Calculated properties

LaIrH6 (Pa-3) / DFT (r2SCAN) / energy relative to competing phases -86 meV/atom
tetragonal CsAuHg (P4/nmm) / DFT (r2SCAN) / energy relative to competing phases 28 meV/atom
RbSiON (Iba2) / DFT (r2SCAN) / energy relative to competing phases 10 meV/atom
monoclinic RbTiF₅ (P2₁) / r2SCAN+U / energy relative to competing phases -6 meV/atom